{"formula": "diamond (carbon)", "case": "Ag substitutional, charge +1, spin 1, about C3v symmetry, nucleus: C with 3 C at 1.48 to 1.51 Å and 1 Ag at 1.89 Å, with the most spin, mean of 3 alike", "xc": "HSE06", "A(¹³C) principal value (smallest in magnitude) [MHz]": 2.84, "¹³C hyperfine tensor eigenvalue with the second-largest absolute value [MHz]": 4.23, "principal ¹³C hyperfine coupling constant of largest magnitude [MHz]": 77.5, "core-polarization contribution to the ¹³C isotropic hyperfine coupling constant [MHz]": -30.3}